DFT results

ωB97X-D3(BJ) predicts that gaseous Hf(SiH2F)F3 has a dipole moment of 1.49 D.
scalar-relativistic r2SCAN predicts that an isolated Nb⁰–Sb⁰ atom pair (lowest electronic state found, positive when Sb carries the partial positive charge) has a dipole moment (0.8 Å apart) of -4.53 D, a dipole moment (0.9 Å apart) of -4.87 D, a dipole moment (1 Å apart) of -4.91 D, a dipole moment (1.1 Å apart) of -4.42 D, a dipole moment (1.2 Å apart) of -3.64 D and a dipole moment (1.3 Å apart) of -0.90 D.
scalar-relativistic r2SCAN predicts that an isolated Zr⁰–Xe⁰ atom pair (lowest electronic state found, positive when Xe carries the partial positive charge) has a dipole moment (0.35 Å apart) of -1.07 D, a dipole moment (0.4 Å apart) of -2.44 D, a dipole moment (0.45 Å apart) of -3.20 D, a dipole moment (0.5 Å apart) of -3.29 D, a dipole moment (0.6 Å apart) of -3.23 D and a dipole moment (0.7 Å apart) of 2.21 D.
ωB97X-D3(BJ) predicts that gaseous Al(HCOO)F2 has a dipole moment of 3.56 D.
ωB97M-V without VV10//ωB97X-D3(BJ) gives gaseous RuOBr4 (name: tetrabromooxoruthenium) a dipole moment of 0.55 D.
PBE0-D3(BJ) predicts that gaseous SiF3(acac) (acac: acetylacetonato) has a dipole moment of 7.74 D, a HOMO energy of -8.13 eV, a calculated HOMO-LUMO gap of 5.65 eV, a zero-point energy of 325.2 kJ/mol, a standard entropy at 298 K of 445 J/(mol K) and a harmonic wavenumber of the strongest infrared band of 1603 cm-1.
PBE0-D3(BJ) gives gaseous [SnF4]2 a dipole moment of 0.01 D, a HOMO energy of -12.26 eV, a calculated HOMO-LUMO gap of 8.09 eV, a zero-point energy of 46.5 kJ/mol, a standard entropy at 298 K of 496 J/(mol K) and a harmonic wavenumber of the strongest infrared band of 518 cm-1.
rev-vdW-DF2 gives gaseous Ga(C9H22N3Si)(Me)2 (C9H22N3Si has SMILES [CH2-][Si](C)(C)C1N(C)CN(C)CN1C) (from the crystal with space group P21/c, 4 formula units per primitive cell) a dipole moment of 3.45 D, a mean Ga-C bond length of 2.001 Å and a mean Ga-N bond length of 2.195 Å.